DFT results

r2SCAN, corrected for spin-orbit coupling gives CsBa2SnS4Cl [P21/c] an enthalpy of formation of -1.83 eV/atom.

AM05 predicts that Na7Co2O6 [C2/c] (remark: in its own antiferromagnetic order) has a total magnetic moment per atom of 0.00 Bohr magnetons per atom.